compound	symmetry	theory	result
TaMoRh6	P-6m2, no. 187	GGA-PBEsol	elastic constant C33 568.8 GPa; elastic constant C44 133.5 GPa; Poisson's ratio (Hill average) 0.279; longitudinal speed of sound in a polycrystal 6.181 km/s; transverse speed of sound in a polycrystal 3.420 km/s; elastic Debye temperature 470.7 K
LaZrAg2Sb2	P-3m1, no. 164	GGA-PBEsol	elastic constant C33 84.11 GPa; elastic constant C44 50.32 GPa; Drude plasma energy (mean over directions) 3.063 eV; Drude plasma energy (in the basal plane) 2.610 eV; Drude plasma energy (along c) 3.811 eV; resistivity times mean free path, ρλ (mean over directions) 22.80 10⁻¹⁶ Ω m²
ordered Ru2Ge0.5Si0.5	P4/mmm, no. 123	PBEsol+DMFT	largest lasting moment of a d shell in the paramagnet 0.232 μB; largest instantaneous moment of a d shell 1.533 μB; mass enhancement of the quasiparticles 1.308
Ca2RhPdGa	Imm2, no. 44	GGA-PBEsol	bulk modulus 77 GPa